| crystal | symmetry | case | method | density of states within about 0.2 eV of the Fermi level [states/eV per atom] | spin polarisation near the Fermi level [%] | largest spin moment on one atom [μB] |
|---|---|---|---|---|---|---|
| MoMnCu6 | P-6m2, No. 187 | on the lattice of MoMnCo6 | HSE06 | 0.325 | -25.86 | 4.419 |